wurtzite ZnO [P63mc], Al_Zn-V_Zn complex, charge +1, spin 1, about Cs symmetry, nucleus: Zn with 4 O at 1.94 to 2.00 Å, 2.0 Å from the atom with the most spin, mean of 2 alike, the higher in isotropic coupling's size of 2 such
functional: r2SCAN on HSE06 geometries
remark: the isotropic part lacks core polarization
⁶⁷Zn isotropic hyperfine interaction A_iso: -10.6 MHz
⁶⁷Zn anisotropic hyperfine constant b (A∥ = a + 2b): -1.26 MHz